Relaxed structures from a DFT study of interstitial H near the interface of amorphous Al2O3 on β-Ga2O3(-201)

They can include metastable forms and reference structures, such as a clean host or a free molecule. Learned potentials proposed many of the starting structures, and made any amorphous part.

A periodic cell (Al48Ga60HO162, net moment 1 μB), relaxed in r2SCAN:
271
Lattice="10.5862 0 0 0.3246 10.5813 0 0 0 25.3893" pbc="T T T"
Al 0.453 9.905 0.033
Ga 5.965 8.66 0.136
Ga 3.678 6.635 0.232
Ga 9.873 2.232 0.348
Ga 7.824 0.126 0.428
Ga 1.686 4.218 0.433
O 3.38 4.832 0.796
O 5.448 6.922 0.779
O 7.607 9.052 1.022
O 0.989 2.643 1.056
O 0.397 5.494 1.054
O 4.759 9.94 1.093
O 9.585 0.452 1.169
O 6.65 1.422 1.248
O 3.876 1.892 1.234
O 6.2 4.002 1.151
O 8.384 6.115 1.154
O 2.602 7.683 1.267
O 10.486 8.479 1.297
O 1.842 10.413 1.303
O 8.803 3.372 1.387
Ga 6.459 5.868 2.026
Ga 4.339 3.75 2.084
Ga 2.077 1.591 2.229
Ga 1.039 7.176 2.245
Ga 8.691 8.01 2.189
Ga 3.206 9.262 2.171
Ga 5.061 0.783 2.428
Ga 7.269 2.888 2.483
Ga 9.381 4.936 2.478
Ga 10.843 10.104 2.631
O 2.758 3.204 3.146
O 4.935 5.299 3.117
O 7.121 7.35 3.15
O 9.898 6.709 3.249
O 3.314 0.374 3.294
O 5.505 2.515 3.328
O 7.665 4.629 3.349
O 2.077 6.022 3.415
O 4.29 8.177 3.405
O 1.493 8.825 3.4
O 9.259 9.439 3.446
O 0.628 1.071 3.478
O 6.461 10.244 3.496
O 8.331 1.754 3.588
O 10.527 3.916 3.554
Ga 3.787 6.487 3.962
Ga 5.988 8.525 4.019
Ga 1.663 4.352 4.071
Ga 7.795 0.093 4.16
Ga 10.011 2.258 4.155
Ga 9.757 6.894 5.128
Ga 3.197 0.533 5.156
Ga 5.383 2.659 5.192
Ga 7.563 4.78 5.204
Ga 1.385 8.965 5.246
O 4.901 0.968 5.716
O 7.081 3.092 5.749
O 9.271 5.216 5.722
O 0.853 7.289 5.739
O 3.071 9.444 5.752
O 4.228 3.857 5.931
O 1.495 4.499 5.934
O 6.413 5.979 5.935
O 3.668 6.618 5.865
O 8.613 8.073 5.944
O 5.865 8.725 5.899
O 7.692 0.275 5.998
O 2.067 1.732 5.962
O 9.876 2.403 6
O 10.799 10.183 5.978
Ga 4.86 5.397 6.935
Ga 4.105 8.368 6.941
Ga 0.511 1.151 6.985
Ga 8.113 2.044 7.015
Ga 2.688 3.269 6.97
Ga 10.297 4.159 6.986
Ga 1.907 6.249 6.954
Ga 7.059 7.505 6.952
Ga 9.24 9.605 6.984
Ga 6.261 10.5 6.976
O 9.328 0.798 8.01
O 6.558 1.46 8.02
O 0.93 2.919 7.998
O 8.743 3.585 8.025
O 3.116 5.039 7.984
O 0.359 5.674 8.012
O 5.287 7.141 7.971
O 2.537 7.794 7.965
O 7.469 9.25 7.99
O 4.724 9.907 7.991
O 1.544 0.094 8.233
O 3.729 2.219 8.22
O 5.896 4.347 8.217
O 8.087 6.449 8.22
O 10.273 8.551 8.23
Ga 3.249 0.53 8.761
Ga 5.415 2.669 8.792
Ga 7.586 4.782 8.799
Ga 9.786 6.869 8.785
Ga 1.391 8.982 8.768
Ga 0.807 3.079 9.848
Ga 2.994 5.186 9.843
Ga 5.181 7.289 9.826
Ga 7.359 9.405 9.843
Ga 9.209 0.951 9.858
O 0.31 1.407 10.446
O 2.5 3.513 10.436
O 6.863 7.732 10.434
O 9.041 9.857 10.44
O 4.677 5.63 10.453
O 5.88 0.038 10.617
O 3.131 0.685 10.635
O 10.233 4.265 10.649
O 4.019 8.477 10.617
O 1.261 9.132 10.64
O 8.063 2.146 10.676
O 5.312 2.819 10.669
O 7.484 4.926 10.677
O 1.837 6.372 10.656
O 9.674 7.023 10.661
Ga 1.368 0.321 11.629
Ga 6.493 1.568 11.649
Ga 2.464 7.911 11.637
Ga 4.653 10.027 11.601
Ga 3.548 2.456 11.669
Ga 8.683 3.699 11.665
Ga 5.716 4.57 11.698
Ga 0.278 5.798 11.664
Ga 7.905 6.674 11.684
Ga 10.097 8.777 11.656
O 4.754 1.229 12.723
O 2.01 1.841 12.681
O 4.16 3.992 12.71
O 6.347 6.107 12.711
O 8.545 8.211 12.67
O 2.89 9.653 12.666
O 10.723 10.326 12.657
O 6.943 3.363 12.773
O 9.131 5.452 12.77
O 0.695 7.569 12.776
O 5.684 8.982 12.835
O 7.516 0.509 12.886
O 9.706 2.66 12.919
O 1.301 4.729 12.881
O 3.455 6.892 12.94
Ga 9.229 0.95 13.342
Ga 0.845 3.043 13.406
Ga 2.98 5.196 13.448
Ga 5.163 7.32 13.397
Ga 7.38 9.39 13.398
Al 2.812 9.785 14.421
Al 4.691 1.289 14.51
Al 6.86 3.485 14.551
Al 9.157 5.582 14.556
Al 0.593 7.679 14.569
O 6.305 1.849 15.049
O 4.455 10.24 14.956
O 0.198 6.021 15.132
O 2.189 8.278 15.14
O 1.328 0.29 15.18
O 9.118 1.039 15.207
O 8.514 3.996 15.181
O 5.302 7.486 15.245
O 0.775 2.964 15.261
O 5.707 4.68 15.313
O 2.893 5.104 15.271
O 8.054 6.807 15.255
O 7.273 9.541 15.257
O 3.578 2.381 15.4
O 10.036 8.814 15.371
Al 1.918 1.763 16.033
Al 6.468 6.344 15.962
Al 7.33 0.708 16.111
Al 4.111 3.995 16.102
Al 5.548 9.124 16.108
Al 10.569 10.39 16.143
Al 9.677 2.716 16.221
Al 1.384 5.171 16.432
Al 8.523 8.347 16.385
H 7.869 4.751 16.567
Al 2.376 8.31 16.927
O 5.669 0.114 17.092
O 8.002 2.252 17.105
O 0.127 1.377 17.156
O 10.474 4.193 17.217
O 7.335 5.284 17.222
O 3.965 9.056 17.248
O 8.72 10.178 17.224
O 1.55 6.784 17.346
O 6.69 7.935 17.272
O 2.732 4.178 17.432
O 1.064 9.435 17.47
O 2.63 1.044 17.57
O 9.369 7.279 17.681
O 5.252 3.619 17.759
Al 4.104 0.121 17.933
Al 1.101 0.418 18.306
Al 7.023 3.228 18.267
Al 8.516 5.93 18.479
Al 0.382 7.512 18.655
Al 7.796 0.402 18.827
Al 3.866 4.086 18.754
Al 10.214 3.998 18.938
O 8.454 4.154 19.038
Al 6.608 8.156 19.078
O 6.622 1.763 19.227
O 10.505 5.748 19.51
O 2.078 7.849 19.647
O 4.354 0.385 19.683
O 4.178 5.533 19.682
O 7.498 6.705 19.691
O 4.914 8.27 19.704
O 7.548 9.503 19.675
O 0.488 2.803 19.849
O 9.135 0.623 19.893
O 10.299 8.565 19.937
O 1.17 0.126 19.97
O 3.49 2.884 19.991
Al 3.585 7.129 20.146
Al 5.191 1.991 20.312
Al 1.948 3.021 20.83
Al 4.413 9.647 20.804
Al 10.522 1.215 20.921
O 5.813 3.661 20.949
Al 1.22 9.063 20.891
Al 9.048 9.548 20.892
Al 5.022 5.246 21.347
Al 0.277 5.807 21.279
Al 7.965 6.451 21.407
O 1.641 4.647 21.61
O 9.217 5.194 21.83
O 4.066 6.809 21.824
O 2.914 9.372 21.775
O 8.629 7.984 21.929
O 10.595 10.196 21.934
O 5.374 1.421 21.996
O 1.568 1.785 21.963
O 0.877 7.295 21.992
O 6.386 6.2 22.066
O 5.556 9.26 22.072
O 9.484 2.169 22.22
O 8.133 10.512 22.298
O 4.256 4.337 22.729
Al 6.153 0.016 22.756
Al 5.592 3.082 22.778
Al 5.468 7.602 22.846
Al 8.875 3.688 22.901
Al 2.622 4.742 23.144
Al 9.243 0.614 23.229
O 7.175 3.666 23.482
Al 3.09 9.379 23.576
Al 1.729 1.692 23.695
Al 0.961 7.336 23.735
Al 8.614 8.245 23.692
O 6.904 7.919 23.992
O 3.047 0.501 24.103
O 2.037 3.391 24.124
O 2.178 6.106 24.19
O 9.851 6.997 24.231
O 4.258 8.132 24.187
O 0.224 0.994 24.35
O 1.506 8.921 24.251
O 5.262 2.381 24.415
O 9.744 4.113 24.393
O 9.4 9.691 24.394
O 6.19 10.459 24.499
O 8.252 1.636 24.657
Al 4.482 0.931 25.161
Al 6.81 2.847 25.163
Al 9.573 5.615 25.299

A periodic cell (Al48Ga60HO162, charge -1), relaxed in r2SCAN:
271
Lattice="10.5862 0 0 0.3246 10.5813 0 0 0 25.3893" pbc="T T T"
Al 0.473 9.932 0.024
Ga 5.981 8.675 0.116
Ga 3.69 6.659 0.214
Ga 9.889 2.253 0.345
Ga 7.835 0.138 0.413
Ga 1.701 4.241 0.434
O 3.388 4.857 0.832
O 5.46 6.936 0.788
O 7.611 9.073 1.041
O 0.997 2.675 1.083
O 0.41 5.519 1.073
O 4.776 9.951 1.109
O 9.602 0.464 1.176
O 3.891 1.911 1.244
O 6.215 4.018 1.168
O 8.4 6.132 1.163
O 6.661 1.427 1.274
O 2.623 7.691 1.289
O 10.499 8.489 1.312
O 1.859 10.427 1.316
O 8.817 3.381 1.408
Ga 6.463 5.879 2.028
Ga 4.347 3.758 2.092
Ga 2.086 1.6 2.23
Ga 1.05 7.184 2.249
Ga 8.699 8.02 2.185
Ga 3.225 9.274 2.17
Ga 5.079 0.786 2.426
Ga 7.277 2.89 2.489
Ga 9.388 4.943 2.479
Ga 10.851 10.108 2.627
O 4.946 5.305 3.137
O 2.77 3.206 3.17
O 7.13 7.355 3.16
O 3.323 0.382 3.302
O 5.51 2.522 3.341
O 9.901 6.713 3.262
O 7.673 4.633 3.362
O 2.082 6.026 3.429
O 4.299 8.181 3.42
O 1.496 8.831 3.412
O 0.635 1.075 3.486
O 9.268 9.442 3.456
O 6.465 10.247 3.516
O 8.337 1.756 3.6
O 10.53 3.922 3.565
Ga 3.791 6.492 3.967
Ga 5.996 8.527 4.027
Ga 1.666 4.354 4.076
Ga 7.803 0.093 4.165
Ga 10.018 2.26 4.157
Ga 9.751 6.886 5.138
Ga 3.189 0.524 5.162
Ga 5.373 2.649 5.202
Ga 7.557 4.771 5.215
Ga 1.378 8.959 5.256
O 4.895 0.956 5.715
O 7.076 3.079 5.745
O 9.267 5.205 5.721
O 0.852 7.277 5.735
O 3.069 9.43 5.747
O 4.218 3.846 5.942
O 1.491 4.49 5.936
O 6.405 5.965 5.946
O 3.667 6.606 5.87
O 8.601 8.059 5.949
O 5.863 8.707 5.905
O 7.684 0.256 6.002
O 2.054 1.72 5.964
O 9.868 2.392 5.999
O 10.786 10.17 5.983
Ga 4.098 8.35 6.949
Ga 0.496 1.139 6.999
Ga 8.101 2.029 7.019
Ga 2.672 3.257 6.986
Ga 10.283 4.147 6.994
Ga 4.85 5.384 6.958
Ga 1.895 6.234 6.962
Ga 7.053 7.487 6.976
Ga 9.228 9.589 7.004
Ga 6.253 10.48 6.981
O 9.309 0.781 8.008
O 6.538 1.447 8
O 0.91 2.906 7.997
O 8.723 3.577 8.009
O 3.098 5.025 7.99
O 0.344 5.665 8.002
O 5.277 7.124 7.984
O 2.522 7.782 7.953
O 7.455 9.226 8
O 4.71 9.893 7.976
O 1.542 0.058 8.204
O 3.722 2.186 8.196
O 5.896 4.316 8.205
O 8.09 6.415 8.214
O 10.27 8.513 8.214
Ga 3.234 0.506 8.765
Ga 5.398 2.647 8.793
Ga 7.575 4.759 8.828
Ga 9.777 6.843 8.82
Ga 1.376 8.96 8.778
Ga 9.172 0.934 9.875
Ga 0.76 3.061 9.866
Ga 2.948 5.162 9.868
Ga 5.173 7.25 9.863
Ga 7.341 9.352 9.875
O 0.301 1.357 10.384
O 2.475 3.466 10.389
O 4.65 5.582 10.421
O 6.864 7.672 10.439
O 9.034 9.819 10.404
O 3.109 0.635 10.617
O 8.012 2.143 10.619
O 5.269 2.77 10.646
O 10.184 4.262 10.615
O 3.991 8.439 10.607
O 1.246 9.097 10.629
O 6.172 10.573 10.601
O 7.437 4.901 10.679
O 1.789 6.343 10.661
O 9.655 7.011 10.67
Ga 1.336 0.283 11.622
Ga 6.469 1.541 11.639
Ga 4.628 9.984 11.622
Ga 3.513 2.412 11.656
Ga 8.645 3.707 11.705
Ga 5.675 4.538 11.705
Ga 0.199 5.774 11.741
Ga 2.434 7.866 11.657
Ga 10.067 8.743 11.665
Ga 7.887 6.618 11.794
O 1.969 1.809 12.624
O 10.691 10.293 12.619
O 4.712 1.17 12.705
O 6.892 3.302 12.725
O 4.106 3.955 12.656
O 6.275 6.074 12.708
O 8.509 8.206 12.662
O 2.86 9.607 12.658
O 7.5 0.455 12.822
O 9.704 2.558 12.779
O 1.288 4.672 12.836
O 9.093 5.412 12.803
O 0.67 7.543 12.784
O 5.661 8.913 12.831
O 3.438 6.843 12.94
Ga 9.197 0.904 13.347
Ga 0.79 3.003 13.37
Ga 7.342 9.366 13.419
Ga 2.946 5.146 13.455
Ga 5.128 7.281 13.482
Al 2.777 9.715 14.427
Al 4.647 1.216 14.512
Al 6.864 3.397 14.522
Al 0.539 7.635 14.597
O 4.425 10.159 14.93
O 6.269 1.779 14.983
O 8.536 3.78 15.032
Al 9.098 5.489 15.034
O 1.283 0.214 15.151
O 9.066 0.971 15.178
O 0.7 2.839 15.174
O 5.649 4.546 15.217
O 0.226 5.978 15.153
O 2.151 8.225 15.159
O 7.224 9.539 15.249
O 2.87 5.02 15.255
O 7.882 6.784 15.283
O 5.236 7.407 15.329
O 3.505 2.307 15.358
O 9.962 8.772 15.362
Al 1.837 1.697 15.991
Al 6.344 6.127 15.968
Al 7.274 0.708 16.113
Al 4.075 3.889 16.111
Al 9.647 2.688 16.207
Al 5.523 9.09 16.169
Al 10.487 10.343 16.155
Al 8.412 8.379 16.421
Al 1.417 5.17 16.486
H 9.005 5.325 16.737
O 5.609 0.174 17.045
Al 2.342 8.315 16.963
O 0.075 1.324 17.117
O 7.959 2.244 17.073
O 10.704 4.011 17.219
O 8.688 10.219 17.221
O 6.702 8.132 17.319
O 3.927 9.085 17.272
O 2.761 4.264 17.45
O 1.515 6.797 17.37
O 6.725 5.32 17.483
O 1.017 9.429 17.47
O 2.575 1.053 17.551
O 5.112 3.407 17.675
O 9.29 7.409 17.724
Al 4.077 0.178 17.922
Al 6.973 3.407 18.101
Al 8.271 5.923 18.139
Al 1.056 0.412 18.285
Al 3.89 4.112 18.741
Al 0.295 7.492 18.652
Al 7.805 0.539 18.814
Al 10.231 4.1 18.897
O 8.475 4.238 18.908
Al 6.679 8.233 19.096
O 6.651 1.903 19.203
O 10.696 5.77 19.517
O 7.568 6.771 19.633
O 2.156 7.934 19.646
O 4.372 0.442 19.674
O 4.223 5.556 19.687
O 4.972 8.321 19.724
O 7.567 9.622 19.704
O 9.163 0.683 19.885
O 0.458 2.884 19.892
O 1.187 0.187 19.96
O 3.511 2.939 20.014
O 10.342 8.606 19.951
Al 3.646 7.171 20.117
Al 5.232 2.053 20.289
Al 1.955 3.069 20.814
Al 4.44 9.695 20.788
Al 10.539 1.285 20.902
Al 1.271 9.115 20.851
Al 9.076 9.603 20.857
O 5.836 3.709 20.987
Al 5.068 5.298 21.344
Al 0.352 5.829 21.263
Al 8.028 6.485 21.305
O 1.694 4.67 21.655
O 9.272 5.232 21.817
O 4.112 6.86 21.818
O 2.942 9.44 21.782
O 8.66 8.022 21.903
O 10.622 10.254 21.932
O 5.409 1.47 21.994
O 1.594 1.832 21.963
O 6.452 6.254 22.029
O 0.928 7.316 22.001
O 5.562 9.316 22.093
O 9.504 2.211 22.247
O 8.16 10.54 22.325
Al 6.177 0.065 22.751
Al 5.628 3.134 22.771
O 4.323 4.42 22.786
Al 5.517 7.637 22.813
Al 8.911 3.749 22.888
Al 9.279 0.642 23.211
Al 2.672 4.767 23.159
O 7.214 3.709 23.502
Al 8.642 8.281 23.648
Al 3.127 9.411 23.564
Al 1.755 1.721 23.682
Al 0.996 7.365 23.728
O 6.937 7.951 23.993
O 3.072 0.532 24.117
O 2.079 3.413 24.148
O 2.213 6.131 24.221
O 9.883 7.04 24.238
O 4.294 8.159 24.198
O 1.545 8.946 24.266
O 0.254 1.026 24.366
O 5.294 2.418 24.422
O 9.768 4.147 24.412
O 9.426 9.717 24.402
O 6.22 10.494 24.511
O 8.27 1.666 24.685
Al 4.51 0.972 25.154
Al 6.844 2.886 25.154
Al 9.596 5.66 25.296

A periodic cell (Al48Ga60HO162, net moment 1 μB), relaxed in r2SCAN:
271
Lattice="10.5862 0 0 0.3246 10.5813 0 0 0 25.3893" pbc="T T T"
Al 0.471 9.924 0.037
Ga 5.978 8.675 0.133
Ga 3.691 6.647 0.232
Ga 7.834 0.141 0.424
Ga 9.886 2.242 0.356
Ga 1.7 4.225 0.454
O 3.391 4.846 0.812
O 5.46 6.934 0.78
O 7.619 9.067 1.027
O 0.993 2.657 1.077
O 0.414 5.509 1.066
O 4.774 9.95 1.096
O 9.598 0.463 1.176
O 3.89 1.905 1.237
O 6.21 4.017 1.161
O 8.4 6.128 1.155
O 6.662 1.434 1.256
O 2.614 7.692 1.274
O 10.498 8.489 1.302
O 1.856 10.424 1.31
O 8.805 3.385 1.384
Ga 6.463 5.876 2.027
Ga 4.348 3.756 2.091
Ga 2.085 1.595 2.236
Ga 1.048 7.183 2.248
Ga 8.699 8.018 2.189
Ga 3.22 9.27 2.17
Ga 5.072 0.788 2.427
Ga 7.275 2.894 2.489
Ga 9.385 4.944 2.479
Ga 10.849 10.108 2.636
O 4.943 5.305 3.127
O 2.765 3.208 3.154
O 7.127 7.355 3.15
O 3.321 0.377 3.297
O 5.51 2.518 3.334
O 9.902 6.712 3.254
O 7.672 4.633 3.355
O 2.08 6.025 3.423
O 4.294 8.181 3.412
O 1.497 8.826 3.405
O 0.635 1.073 3.486
O 9.264 9.442 3.451
O 6.464 10.247 3.503
O 8.336 1.759 3.592
O 10.528 3.921 3.558
Ga 3.791 6.49 3.966
Ga 5.993 8.527 4.02
Ga 1.665 4.354 4.075
Ga 7.8 0.096 4.16
Ga 10.017 2.26 4.158
Ga 9.753 6.884 5.13
Ga 3.192 0.521 5.158
Ga 5.377 2.649 5.196
Ga 7.56 4.771 5.208
Ga 1.381 8.953 5.249
O 4.893 0.959 5.722
O 9.266 5.208 5.73
O 0.848 7.279 5.747
O 7.075 3.083 5.754
O 3.065 9.433 5.758
O 4.219 3.842 5.941
O 1.49 4.487 5.94
O 6.405 5.964 5.942
O 3.662 6.606 5.873
O 8.605 8.059 5.947
O 5.858 8.712 5.902
O 7.685 0.264 5.999
O 2.061 1.716 5.968
O 9.871 2.393 6.003
O 10.792 10.169 5.98
Ga 4.85 5.381 6.941
Ga 4.096 8.352 6.946
Ga 0.503 1.134 6.986
Ga 8.103 2.03 7.017
Ga 2.679 3.251 6.976
Ga 10.289 4.144 6.99
Ga 1.899 6.232 6.961
Ga 7.049 7.491 6.953
Ga 9.231 9.591 6.982
Ga 6.251 10.485 6.976
O 9.315 0.779 8.006
O 6.546 1.443 8.022
O 0.918 2.899 8.002
O 8.734 3.57 8.03
O 3.104 5.019 7.994
O 0.351 5.657 8.021
O 5.275 7.122 7.978
O 2.529 7.775 7.975
O 7.456 9.232 7.989
O 4.716 9.888 7.997
O 1.532 0.073 8.237
O 3.711 2.2 8.234
O 5.881 4.326 8.225
O 8.072 6.433 8.225
O 10.261 8.536 8.233
Ga 3.237 0.507 8.77
Ga 5.401 2.648 8.799
Ga 7.57 4.764 8.8
Ga 9.772 6.853 8.781
Ga 1.379 8.962 8.774
Ga 5.158 7.256 9.834
Ga 7.328 9.379 9.84
Ga 9.182 0.919 9.852
Ga 0.784 3.038 9.851
Ga 2.977 5.15 9.854
O 0.284 1.364 10.441
O 6.84 7.706 10.438
O 9.013 9.826 10.435
O 2.464 3.488 10.456
O 4.657 5.599 10.464
O 5.848 -0.001 10.627
O 3.105 0.645 10.643
O 8.022 2.114 10.646
O 3.998 8.44 10.634
O 1.242 9.088 10.647
O 5.277 2.786 10.677
O 10.22 4.23 10.663
O 7.46 4.902 10.68
O 1.829 6.327 10.699
O 9.658 6.995 10.661
Ga 1.341 0.282 11.632
Ga 6.465 1.533 11.649
Ga 8.65 3.651 11.643
Ga 10.066 8.744 11.636
Ga 4.631 9.987 11.623
Ga 3.519 2.414 11.674
Ga 5.68 4.537 11.72
Ga 0.254 5.763 11.668
Ga 7.869 6.646 11.679
Ga 2.458 7.872 11.659
O 4.718 1.179 12.73
O 1.97 1.817 12.67
O 4.103 3.964 12.708
O 6.324 6.069 12.737
O 8.526 8.171 12.686
O 2.861 9.614 12.678
O 10.699 10.269 12.667
O 6.912 3.311 12.754
O 9.098 5.433 12.756
O 0.661 7.535 12.787
O 7.497 0.465 12.866
O 9.684 2.601 12.865
O 5.661 8.924 12.86
O 1.214 4.757 13.002
O 3.437 6.858 12.996
Ga 9.207 0.906 13.348
Ga 0.802 3.013 13.397
Ga 7.355 9.357 13.407
Ga 2.946 5.159 13.49
Ga 5.15 7.275 13.476
Al 2.787 9.752 14.435
Al 4.656 1.218 14.52
Al 6.86 3.39 14.54
Al 8.977 5.527 14.514
Al 0.521 7.798 14.528
O 6.274 1.779 15.023
O 4.434 10.165 14.96
O 8.518 3.912 15.087
O 1.282 0.246 15.166
O 9.079 1.014 15.198
O 0.73 2.914 15.239
O 5.646 4.541 15.241
O 2.128 8.257 15.156
O 2.86 5.031 15.323
O 10.555 6.168 15.275
O 7.941 6.716 15.308
O 5.288 7.39 15.343
O 7.245 9.508 15.264
O 3.522 2.308 15.386
O 9.945 8.819 15.395
Al 1.853 1.709 16.022
Al 6.386 6.097 15.957
Al 7.29 0.703 16.128
Al 4.099 3.871 16.131
Al 9.643 2.737 16.199
H 10.178 6.479 16.163
Al 5.538 9.075 16.168
Al 10.489 10.392 16.186
Al 8.402 8.373 16.417
Al 1.508 5.081 16.599
Al 2.341 8.32 16.957
O 5.631 0.14 17.07
O 0.1 1.38 17.147
O 7.984 2.28 17.06
O 10.548 4.207 17.2
O 8.707 10.213 17.243
O 1.537 6.761 17.345
O 3.939 9.055 17.27
O 6.927 5.267 17.412
O 6.754 8.095 17.354
O 2.727 4.131 17.511
O 1.025 9.444 17.463
O 2.592 1.032 17.564
O 9.376 7.14 17.596
O 5.143 3.486 17.691
Al 4.086 0.148 17.935
Al 7.002 3.398 18.109
Al 1.065 0.419 18.309
Al 8.234 5.943 18.349
Al 0.382 7.424 18.723
Al 7.814 0.527 18.845
Al 3.899 4.09 18.788
Al 10.248 4.099 18.936
O 8.497 4.255 18.962
Al 6.635 8.274 19.133
O 6.662 1.902 19.186
O 10.728 5.747 19.561
O 2.108 7.879 19.626
O 4.388 0.436 19.677
O 4.217 5.565 19.673
O 7.552 6.828 19.707
O 4.931 8.335 19.718
O 7.561 9.629 19.721
O 9.185 0.676 19.881
O 0.498 2.864 19.86
O 10.303 8.571 19.922
O 1.193 0.147 19.971
O 3.522 2.917 20.039
Al 3.624 7.169 20.136
Al 5.25 2.045 20.3
Al 1.965 3.055 20.84
Al 4.427 9.71 20.813
Al 10.554 1.26 20.924
Al 1.238 9.087 20.88
Al 9.071 9.598 20.891
O 5.84 3.714 20.966
Al 0.351 5.811 21.319
Al 5.059 5.293 21.358
Al 8.022 6.5 21.396
O 1.693 4.653 21.673
O 9.263 5.229 21.826
O 4.106 6.851 21.814
O 2.931 9.406 21.776
O 8.666 8.034 21.941
O 10.615 10.223 21.925
O 5.42 1.465 21.989
O 1.584 1.808 21.966
O 0.92 7.326 22.001
O 6.434 6.248 22.054
O 5.573 9.309 22.08
O 9.513 2.201 22.231
O 8.162 10.559 22.307
Al 6.183 0.059 22.759
Al 5.63 3.124 22.781
O 4.315 4.398 22.77
Al 5.503 7.641 22.838
Al 8.909 3.725 22.902
Al 9.27 0.643 23.232
Al 2.674 4.75 23.186
O 7.212 3.701 23.494
Al 3.117 9.403 23.575
Al 1.752 1.709 23.696
Al 0.995 7.362 23.743
Al 8.641 8.271 23.7
O 6.931 7.947 23.997
O 3.075 0.525 24.103
O 2.08 3.396 24.154
O 2.213 6.13 24.206
O 9.883 7.022 24.237
O 4.287 8.16 24.187
O 1.535 8.947 24.26
O 0.248 1.014 24.357
O 5.295 2.407 24.416
O 9.778 4.141 24.397
O 9.424 9.716 24.4
O 6.22 10.487 24.506
O 8.274 1.658 24.666
Al 4.51 0.961 25.159
Al 6.842 2.877 25.167
Al 9.598 5.641 25.301
